First-principles data

1. PbTe in P6$_3$/mmc, (11-20) biaxial strain, ε = -1.2%: GFN1-xTB (tight binding) energy relative to the unstrained cell 2.268 meV/atom, mean in-plane stress, positive in tension -1.064 GPa
2. Al3InS6 in Cm, +3% biaxial strain in the (001) plane, other dimensions held: MACE-MPA-0 (machine-learned potential) energy relative to the unstrained cell 10.58 meV/atom, mean in-plane stress, positive in tension 2.018 GPa
3. MgCd4Te5 in R3m, +0.75% uniaxial strain along [1-100]: r2SCAN+rVV10 energy relative to the unstrained cell 0.233 meV/atom, uniaxial stress, positive in tension 0.291 GPa
4. GeAs$_2$Te$_4$ in R-3m, (0001) biaxial strain, ε = -1.2%: rVV10 energy relative to the unstrained cell 2.117 meV/atom, mean in-plane stress, positive in tension -1.001 GPa
5. Ag$_2$SiS$_3$ in Cc, -3% strain along [010], no Poisson relaxation: PBEsol energy relative to the unstrained cell 6.501 meV/atom, uniaxial stress, positive in tension -3.401 GPa
6. GeSi2 in Imma, +1% uniaxial strain along [010]: GFN1-xTB (tight binding) energy relative to the unstrained cell 0.791 meV/atom, uniaxial stress, positive in tension 1.108 GPa
7. PdRuTi$_4$ in P4/mmm, (001) biaxial strain, ε = -2%: HSE06 energy relative to the unstrained cell 10.91 meV/atom, mean in-plane stress, positive in tension -5.472 GPa
8. zinc-blende InN, +2% strain along [110], no Poisson relaxation: SOGGA11 energy relative to the unstrained cell 3.797 meV/atom, uniaxial stress, positive in tension 3.992 GPa
9. MgTe in R-3m, -1% [11-20] uniaxial strain: rVV10 energy relative to the unstrained cell 0.357 meV/atom, uniaxial stress, positive in tension -0.344 GPa
10. AuCuAl2Se4 in I-4, +2.25% shear strain between [100] and [001]: SevenNet-0 (machine-learned potential) energy relative to the unstrained cell 0.806 meV/atom, shear stress 0.490 GPa
11. Al$_2$BiLaO$_6$ in R3, (0001) biaxial strain, ε = +2%: PBEsol energy relative to the unstrained cell 11.06 meV/atom, mean in-plane stress, positive in tension 7.921 GPa
12. ZnCd$_3$Te$_3$S in Pmm2, +2% [001] uniaxial strain: PBEsol+D3 energy relative to the unstrained cell 0.839 meV/atom, uniaxial stress, positive in tension 0.473 GPa
13. GaRuSr$_2$ in R3m, (0001) biaxial strain, ε = -1.5%: PET-MAD-S 1.6 (machine-learned potential) energy relative to the unstrained cell 4.772 meV/atom, mean in-plane stress, positive in tension -1.657 GPa
14. γ-Ge$_3$N$_4$, +3% strain along [111], no Poisson relaxation: PBEsol energy relative to the unstrained cell 14.15 meV/atom, uniaxial stress, positive in tension 14.77 GPa
15. RbCsMgBrCl3 in I4mm, +3% biaxial strain in the (001) plane: r2SCAN energy relative to the unstrained cell 7.382 meV/atom, mean in-plane stress, positive in tension 1.162 GPa
16. ceria (CeO2) in Fm-3m, +0.5% biaxial strain in the (111) plane: PET-OMat-S+D3(BJ) (machine-learned potential) energy relative to the unstrained cell 0.467 meV/atom, mean in-plane stress, positive in tension 1.112 GPa
17. HgCd$_5$Se$_4$Te$_2$ in P3m1, +4.5% strain along [11-20], no Poisson relaxation: Stillinger-Weber (force field) energy relative to the unstrained cell 14.73 meV/atom, uniaxial stress, positive in tension 3.438 GPa
18. HfMoSi2C4 in P3m1, -2% biaxial strain in the (0001) plane: r2SCAN+SOC energy relative to the unstrained cell 12.92 meV/atom, mean in-plane stress, positive in tension -8.550 GPa
19. Ga$_3$BP$_4$ in P-4m2, (001) biaxial strain, ε = +2.25%: GFN1-xTB (tight binding) energy relative to the unstrained cell 7.817 meV/atom, mean in-plane stress, positive in tension 2.732 GPa
20. Al$_2$GaAs$_2$Sb in I-4m2, +2.25% strain along [100], no Poisson relaxation: r2SCAN energy relative to the unstrained cell 4.752 meV/atom, uniaxial stress, positive in tension 2.701 GPa
21. ZnSe, [110], [001] shear strain component = +2.25%: PBEsol energy relative to the unstrained cell 1.410 meV/atom, shear stress 0.892 GPa
22. BaAl2O4 in P6322, +0.75% uniaxial strain along [1-100]: r2SCAN energy relative to the unstrained cell 0.294 meV/atom, uniaxial stress, positive in tension 0.845 GPa
23. NbIrCo in P63/mmc, +3.6% uniaxial strain along [11-20], other dimensions held: PET-OMat-S (machine-learned potential) energy relative to the unstrained cell 22.54 meV/atom, uniaxial stress, positive in tension 13.63 GPa
24. CoLaH$_6$ in R-3m, -1.5% biaxial (0001) strain at constant perpendicular cell length: MS2 energy relative to the unstrained cell 2.745 meV/atom, mean in-plane stress, positive in tension -3.383 GPa